Calculated properties

With DFT-r2SCAN, we obtain for Pd2 Pt1 Zr3 (P21/m) a mean Bader charge (Zr) of 1.67 e, a mean Bader charge (Pd) of -1.50 e and a mean Bader charge (Pt) of -2.00 e. Calculations on Al1 Au2 Sc1 (P63/mmc) with DFT-r2SCAN yield a mean Bader charge (Sc) of 1.69 e, a mean Bader charge (Au) of -1.70 e and a mean Bader charge (Al) of 1.70 e. Calculations on Ag3 Ca2 Ga1 Sn4 (P-4m2) with DFT-r2SCAN yield a mean Bader charge (Ca) of 1.44 e, a mean Bader charge (Ag) of -0.58 e, a mean Bader charge (Ga) of -0.02 e and a mean Bader charge (Sn) of -0.28 e. With r2SCAN+U+rVV10, we obtain for Cd1 Fe1 I4 (I-4) a mean Bader charge (Cd) of 0.82 e, a mean Bader charge (Fe) of 1.03 e and a mean Bader charge (I) of -0.46 e. Calculations on Al4 Fe2 Hf1 Sc1 (Pm) with DFT-r2SCAN yield a mean Bader charge (Sc) of 1.50 e, a mean Bader charge (Hf) of 1.33 e, a mean Bader charge (Fe) of -2.64 e and a mean Bader charge (Al) of 0.61 e. With DFT-r2SCAN, we obtain for Ba2 In5 Zn3 (Ibam) a mean Bader charge (Ba) of 1.23 e, a mean Bader charge (Zn) of -0.31 e and a mean Bader charge (In) of -0.30 e. With r2SCAN+rVV10, we obtain for Ce1 Fr1 Te3 Zn1 (Cmcm) a mean Bader charge (Fr) of 0.79 e, a mean Bader charge (Ce) of 1.70 e, a mean Bader charge (Zn) of 0.53 e and a mean Bader charge (Te) of -1.01 e. With DFT-r2SCAN, we obtain for Gd1 N3 Zn3 (P63/mmc) a mean Bader charge (Gd) of 1.85 e, a mean Bader charge (Zn) of 1.01 e and a mean Bader charge (N) of -1.63 e. With r2SCAN+rVV10, we obtain for Br5 Nd3 S2 (Pnma) a mean Bader charge (Nd) of 2.02 e, a mean Bader charge (S) of -1.25 e and a mean Bader charge (Br) of -0.71 e. Calculations on Cu2 F6 Pd1 (C2/c) with r2SCAN+U yield a mean Bader charge (Cu) of 1.41 e, a mean Bader charge (Pd) of 1.20 e and a mean Bader charge (F) of -0.67 e. With DFT-r2SCAN, we obtain for Na5AgSi2S7 (C2/c) a mean Bader charge (Na) of 0.87 e, a mean Bader charge (Ag) of 0.38 e, a mean Bader charge (Si) of 2.68 e and a mean Bader charge (S) of -1.44 e. With DFT-r2SCAN, we obtain for Hf1 O7 Si2 Sr1 (C2) a mean Bader charge (Sr) of 1.66 e, a mean Bader charge (Hf) of 2.80 e, a mean Bader charge (Si) of 3.32 e and a mean Bader charge (O) of -1.59 e.